[r²SCAN] gallium(III) nitride (GaN), complex formed by Li replacing Ga and Si replacing Ga, charge 0, Cs symmetry, local vibrational mode: the 8th highest of 11, mostly of atoms other than the defect's Si and Li, in a phonon gap (remark: its lab check passed, but had no case like this): ν_harm(¹⁵N) − ν_harm(¹⁴N) for substitution of one N at a distance of 2.29 Å from the defect Li = -9.3 cm^-1
[r²SCAN] In-Ga-O in the amorphous phase (In:Ga at. ratio 1:1), In atom (with a share of the trapped electrons; neighbours O at 2.12 and 2.22 Å; nearest metal Ga at 3.09 Å; 2.48 Å from the defect) at an O vacancy holding one H (charge -1; as H on metal; the missing O was bonded to 2 In and 1 Ga; nearest metals Ga at 1.9 Å, In at 2.3 Å, In at 2.5 Å, In at 3.6 Å and Ga at 3.7 Å) (remark: a learned potential made the glass; it may ionize in a larger cell; metals trap two of the electrons, and in HSE06 such forms are almost never as stable as charge +1): additional s electron count in the atom's sphere compared with its defect-free value = 0.35
[GGA-PBEsol] Ge(111) with each topmost Ge atom capped by a single Cl, band of the Ge-Cl stretch of Cl bonded to Ge (9 modes per cell), 1.2 nm² supercell: d_avg of the bonds involved in the stretching mode = 2.156 angstrom
[r²SCAN ΔSCF on HSE06 geometries] Si3N4 on the polar faces of GaN, N atom (bonded to 4 Si at 1.75 to 1.93 Å; 2.1 Å from the defect's centre; 4.2 Å into the amorphous Si3N4 from the interface at the N face (000-1) of GaN) at an N vacancy (charge +1; 4.0 Å into the amorphous Si3N4 from the interface at the N face (000-1) of GaN) in a stack (remark: atoms' shifts narrowly missed their lab check; one small model of the interface): N 1s core-level shift relative to the same atom in the defect-free structure = 1.88 eV
[HSE06-D3(BJ)//r²SCAN+rVV10] α-cristobalite SiO2(101) with 4.9 × 10¹⁴ F atoms per cm², ligand transfer F* + HfCl4 → Cl* + HfFCl3, which hands Cl to a top Si atom (originally bonded to 3 O and 1 F), surface unit cell of 1.63 nm² (remark: not checked against measurements): ΔE_ads before reaction (negative if bound) = -0.50 eV, energy of reaction between the separated reactants and the separated products = 0.30 eV, reaction energy before product desorption, relative to the separated reactants = -0.23 eV, energy to desorb the gaseous product = 0.53 eV
[HSE] monoclinic gallia, W replacing Ga, charge 0, spin 3/2, on the Ga site with 6 O at a mean 2.00 Å, about Cs symmetry, nucleus: Ga with 4 O at 1.83 to 1.86 Å, 3.36 Å from the atom with the most spin, mean of 2 alike: ⁶⁹Ga nuclear quadrupole coupling eQV_zz/h = 14.6 MHz, EFG asymmetry (V_xx − V_yy)/V_zz = 0.82, N↑ − N↓ in the atom's Voronoi cell = 0.006 electrons, net s-electron spin within the atom's projector augmented-wave sphere = 0.004 electrons, PAW-sphere p spin population of the atom = 0.003 electrons, atomic d spin population ρ_d (PAW sphere) = 0.001 electrons
[HSE06-D3(BJ)//r²SCAN+rVV10] (0001) surface of α-Al2O3, hydroxylated with 15.3 bridging OH per nm², reaction O-H* + (O)2Ta(NMe2)3* → (O)3Ta(NMe2)2* + HNMe2 (later ligand exchange; following O-H* + Ta(NMe2)5 → O-Ta(NMe2)4* + HNMe2 and then O-H* + O-Ta(NMe2)4* → (O)2Ta(NMe2)3* + HNMe2; the grafted Ta is bonded to two O and one OH of the surface), 1.37 nm² surface cell: calculated thin-slab E_g including surface states prior to reaction = 4.18 eV, vacuum-aligned highest occupied eigenvalue of the initial slab = -5.14 eV, E_LUMO of the slab vs. vacuum (before the step) = -0.96 eV, calculated gap between the highest occupied and lowest unoccupied levels of the thin slab at the transition state (surface states included) = 4.41 eV, calculated thin-slab E_g including surface states after reaction and desorption of any gaseous byproduct = 4.15 eV, vacuum-referenced highest occupied level of the reacted slab once any volatile product has desorbed = -5.17 eV
[ωB97M-V//r²SCAN+rVV10] O3 on the clean SrO-terminated tetragonal SrTiO3(001) surface, coverage 0.83 per nm², reacted: split into O (on O and Sr) and O2 (on Sr), 1 O-O bond opened (remark: the real surface's reconstruction is left out; other products may be lower): reactive adsorption energy relative to the gas-phase molecule (negative = exothermic) = -1.74 eV
[DD-PBE0 on HSE06 geometries] cubic yttrium(III) oxide, complex formed by N replacing O and N replacing O, charge +1, spin 1/2, about C2 symmetry, nucleus: Y with 4 O at 2.25 Å and 2 N at 2.27 Å, 2.27 Å from the atom with the most spin: N↑ − N↓ in the atom's Voronoi cell = -0.004 electrons
[rev-vdW-DF2//r²SCAN+rVV10] a rearranged form of bare C54-TiSi2(001), after adsorbing 5.1 F per nm², 1.57 nm² cell (remark: a rebuilt layer, which a real surface needn't reach): work function Φ = 6.09 eV, change in surface work function compared with the surface before modification = 1.51 eV
[ωB97M-V/SMD//B3LYP-D4] the third intermediate in the aqueous cleavage of the Si-O bond of Si(CH3)(OH)2-OSi(OH)3 (a cluster model of a low-k organosilicate) by HF2⁻ with NH4⁺, 3 further explicit waters, etchant at 1 mol/L, its parts already together, associative path; at this point: adduct: Si(central)–O(leaving) Wiberg index = 0.32, net atomic charge of the silicon centre from intrinsic atomic orbitals = 1.84 e, leaving O atom charge (IAO) = -0.87 e, Wiberg bond order of the new Si–F bond = 0.52
[DD-RSH-CAM] ordered Mg0.125Zn0.875Se (F-43m), Ge replacing Se, ordered alloy, 16e, Zn×4 at 2.47 Å on average: emission FWHM at 300 K for hole capture in charge state -1 = 0.37 eV
[r²SCAN ΔSCF on r²SCAN+rVV10 geometries] uncovered (110) face of tantalum, F atom (bonded to 3 Ta of the surface; one of 2 alike) of reacted WF6 (split into F4W (on Ta) and 2 × F (on Ta)), adsorption density 0.81 nm⁻² (remark: not checked against measurements; other products may be lower): BE(F 1s) + Φ(adsorbate-free surface) − BE(F 1s, F bonded to W in WF6 gas) = -3.10 eV, F 1s BE shift, initial-state part (adsorbate-free surface WF added, reference: F bonded to W in gas-phase WF6) = -0.08 eV, electronic relaxation part of the work-function-corrected fluorine 1s XPS shift vs. F attached to W in WF6 vapour (Φ of the adsorbate-free surface added) = -3.02 eV
[r²SCAN] a-InGaZnO (In:Ga:Zn = 2:1:3), Zn atom (bonded to 4 O; 2.50 Å from the defect) at interstitial H (charge +1; as a hydroxyl; nearest metals Zn at 2.5 Å, Zn at 2.5 Å, Zn at 2.6 Å, In at 2.7 Å and In at 3.2 Å) (remark: not checked against measurements; a learned potential made the glass; includes a lasting rearrangement of the glass; without the cell's charged background, about 0.2 eV higher per unit of positive charge; with the core hole its sign may differ): initial-state Zn 1s core-level shift (CLS) from the mean Zn binding energy in the defect-free film = 0.28 eV, Zn 1s binding energy shift without final-state effects, relative to the same atom in the absence of the defect = 0.09 eV
[DD-r²SCAN] diamond cubic Si (Fd-3m), Te on Si's site next to interstitial O, net spin 1 μB at charge +1 and 0 μB at charge 0 (remark: depends on the cell's size): configuration-coordinate difference ΔQ between the q = +1 and q = 0 equilibrium geometries = 0.47 amu^½ Å, maximum displacement of any atom between the q = +1 and q = 0 geometries = 0.05 angstrom
[ωB97M-V/C-PCM//B3LYP-D4] aqueous cleavage of the Si-O bond of Si(CH3)3-OSiH3 (a cluster model of a low-k organosilicate) by HF with acetic acid, with 3 extra waters treated explicitly, 1 mol L⁻¹ preassembled etchant, direct pathway involving no adduct (remark: this method missed its lab check): Gibbs free energy of association of the separated reactants into the reactant complex at 25 °C = 32.0 kJ/mol
[r²SCAN] monoclinic hafnium dioxide (P21/c), complex formed by Ca replacing Hf and a missing O atom, charge -2, on the O site with 3 Hf at 2.04 to 2.14 Å, atom: Hf with 6 O at 2.06 to 2.40 Å, 1.9 Å from the defect (remark: the vacancy's electrons may be shared out unevenly): ground-state Bader charge of Hf = 1.96 e, change in Hf Bader charge relative to the perfect crystal = -0.69 e
[r²SCAN+rVV10] SiO2/Si(001) interface with a nearby oxygen vacancy, 0.1 Å into the Si from interface 1, total charge 0, reaction: Si-Si + HF → Si-F + H-Si (remark: one path at one site in one model; not checked against measurements): ΔE_IS vs. neutral site + HF(g) = -0.51 eV, TS energy referenced to the separated reactants, neutral site and gas-phase HF = 0.90 eV, E_FS − E(site⁰) − E(HF, gas) = -1.08 eV
[RPBE ΔSCF on r²SCAN+rVV10 geometries] Ir(111) with one fcc-bound O atom per four top-layer Ir atoms (2×2 periodicity), surface O atom (bonded to 2 Ir, and to C of the adsorbate; 0.4 Å above the adsorbate-free surface's top heavy atom) beside intact adsorbed CpH, adsorption density 0.98 nm⁻² (remark: its lab check passed, but had no case like this; a bond of the surface opens): O 1s BE (vs. E_F, one-point calibration to experiment) = 530.51 eV
[optB88-vdW//rev-vdW-DF2] reaction NiCp(NO)* → Ni(cyclo[CCHCHCHCH])(NO)* + H* on Si-terminated NiSi2(111) precovered with 15.6 Si per nm², 1.15 nm² surface supercell (remark: the same calculation in rev-vdW-DF2 missed its lab check on clean surfaces' barriers; the surface itself rearranges): forward barrier E_a,fwd, referenced to the adsorbed reactant = 2.08 eV, E_TS − E(gas-phase reactant) = 0.31 eV, change in apparent activation energy relative to the clean surface, both measured from the gas phase = 0.71 eV
[harmonic transition-state theory on rev-vdW-DF2] CH3OH* → CH2OH* + H* step on Mo(110) with a PhCH3 precoverage of 1.1 nm⁻², 1.75 nm² surface supercell (remark: this method missed its lab check on clean surfaces' barriers; any barrier to entering the layer is left out): log10(s_r) at 300 °C, with s_r the reactive sticking coefficient without blocking by the layer = -2.7
[PBEsol on r²SCAN geometries] MoN (Pnma), dissolved Ta, rich limits set by the pure elements or spontaneous vacancies, ignoring other compounds (remark: the same calculation in r2SCAN missed its lab check; the perfect host can distort, which makes this less sure; this route is in doubt): equilibrium activation energy for diffusion by the Mo vacancy mechanism, relative to its most stable site (Mo-rich limit) = 4.10 eV, equilibrium E_a for Mo-vacancy-assisted diffusion from the ground-state site, N-rich = 3.03 eV
[PBEsol on r²SCAN geometries] Nb (Im-3m), La migration by the vacancy mechanism, on Nb's site, paired with a vacancy of Nb (remark: not checked against measurements): 3D migration barrier = 1.45 eV, highest saddle-point energy for solute jumps, relative to the most stable solute–vacancy pair = 1.45 eV, solute–vacancy binding energy (positive = attractive) = 1.28 eV
[r²SCAN molecular dynamics] bare TiN(100) surface, one impact of a neutral 25 eV Ar atom, normal incidence, on a line 1.08 Å from N at the top and 1.12 Å from Ti 0.2 Å below the top, slab at 0 K, depth measured down from the highest host atom, negative above it (remark: one trajectory, not a mean): ΔPE at 1.2 fs = -0.03 eV, ΔPE at 7.1 fs = -0.03 eV, ΔPE at 13 fs = 0.18 eV, ΔPE at 19 fs = 1.70 eV, ΔPE at 25.5 fs = 8.06 eV, ΔPE at 30.4 fs = 13.82 eV
[r²SCAN with semicore states] amorphous In-Zn oxide (In:Zn = 1:5), O atom (bonded to 1 In and 3 Zn at 1.97 to 2.21 Å), defect-free, quenched sample 4 (remark: such values missed their lab check; a learned potential made the glass): ¹⁷O quadrupolar coupling constant C_Q = -2.28 MHz
[PBEsol on HSE06 geometries] 4H-carborundum (P63mc), complex formed by Mg replacing Si and Sc replacing Si, 4H polytype, charge +1, spin 2, on the hexagonal site of Si and the quasi-cubic site of Si, about Cs symmetry, nucleus: C with 2 Si at 1.82 Å, 1 Mg at 2.09 Å and 1 Sc at 2.16 Å, 3.3 Å from the atom with the most spin (remark: the ground state is unsure; not a gapped ground state in this method): ¹³C Fermi contact term a = 5.91 MHz, b(¹³C) (where A∥ = a + 2b) = 8.63 MHz, N↑ − N↓ in the atom's Voronoi cell = 0.453 electrons
[HSE06+D3(BJ)//r²SCAN+rVV10] single Pd adatom on a free monolayer of MoS2, with one top S in 16 missing, unreacted adsorbed state (remark: the same calculation in r2SCAN+rVV10 missed its lab check): −E_ads, relative to the free atom (positive for stable adsorption) = 4.32 eV
[LAK + Landauer transport] H in bcc W (at the Σ7 (321)[-111] STGB), interstitial, 5.32 solute atoms/nm² (remark: the same calculation in r2SCAN missed its lab check on pure metals' clean boundaries; may not be converged): segregation-induced change in GB specific resistance = -0.040 fΩ m², area-normalized resistance = 1.33 fΩ m², average reflection probability R = 49.2 %, Landauer conductance per unit area = 0.3687 ×10¹⁵ S/m²
[r²SCAN+rVV10] free-standing wurtzite (P6_3mc) ZnO(10-10) slab with 6 cation layers, 2×1 supercell, non-passivated, 1 In_Zn and 1 N_O in each 34 Å² cell, dopants placed in the second cation layer (remark: not checked against measurements): average ECN of In = 4.0, avg. bond length (In) = 2.089 angstrom, average Bader charge on the indium atoms = 1.72 e, average number of cation neighbors of N = 4, avg. bond length (N) = 1.970 angstrom, average Bader charge on the nitrogen atoms = -1.50 e
[B3LYP-D4/C-PCM] the third transition state in the aqueous cleavage of the Si-O bond of SiF3-OSi(OH)3 (a cluster model of SiO2) by OH⁻, 4 further explicit waters, etchant at 1 mol/L, associative path; at this point: Si-O forms: Si-O bond distance (bond to the leaving group) = 1.692 angstrom, magnitude of the unstable-mode frequency = 78 cm^-1, incipient Si–O bond length = 3.003 angstrom, angle of the bond being formed to the leaving-group bond = 83 degrees
[r²SCAN] interstitial H in the GeO2/Ge(111) interface region, 2.2 Å inside a-GeO2 from interface 1, O coordination number 1 (q = +1) and 1 (q = -1) (remark: one site in one model; one charge is only metastable; the H stays a proton, with its electrons on the stack's own atoms; the same calculation in HSE06 missed its lab check): +1/0 CTL with respect to the VBM of Ge = 0.52 eV, +1/-1 CTL with respect to the VBM of Ge = 0.41 eV, 0/-1 CTL with respect to the VBM of Ge = 0.30 eV
[ωB97M-V/SMD//B3LYP-D4] the first transition state in the aqueous cleavage of the Si-O bond of Si(OH)3-OGa(OH)2(H2O) (a cluster model of a silicate of Ga) by water (helped by H3PO4), 3 further explicit waters, etchant at 1 mol/L, associative path; at this point: Si-O forms and 2 H transfers: Si(central)–O(leaving) Wiberg index = 0.59, net atomic charge of the silicon centre from intrinsic atomic orbitals = 1.89 e, leaving O atom charge (IAO) = -0.84 e, WBI(Si–O, forming) = 0.45